First-principles data

Compound  Case  Functional  Remark  E_max(proposed path) − E(gas-phase reactant) [eV]
reaction NiCp(NO)* → Ni(Cp)* + NO* on Al-terminated NiAl(100)  -  RPBE//rev-vdW-DF2  it probably has a faster way to split; no saddle, as the path falls straight to the products  -2.03
the reaction AlH3(N(CH3)3)* → AlH3* + N(CH3)3* on Al-terminated γ-TiAl(110) precovered with 6.6 I per nm²  1.37 nm² cell  optB88-vdW//rev-vdW-DF2  the same calculation in rev-vdW-DF2 missed its lab check on clean surfaces' barriers; the surface itself rearranges; the layer rearranges into a higher form than its reference, and a lower one may exist; may include a further rebuilding of the surface; any barrier to entering the layer is left out; no saddle, and the path may rise further  0.21
reaction Ru(cymene)(chd)* → Ru(chd)* + cymene* on Ru(10-15) precovered with 11.8 H per nm²  1.69 nm² cell, chd: 1,3-cyclohexadiene, cymene: p-cymene  rev-vdW-DF2  this method missed its lab check on clean surfaces' barriers; the barrier may be far too high, as the path may not begin at the reactant's lowest pose; the barrier may be far too high, as the top wasn't joined to the reactant; no saddle, as the path falls straight to the products  -3.06
dissociation of adsorbed H₂O₂ into 2 OH* on Mo(110) precovered with 2.3 EtCp nm⁻²  periodic surface cell of 1.75 square nanometres  RPBE//rev-vdW-DF2  any barrier to entering the layer is left out; no saddle, as the path falls straight to the products  0.42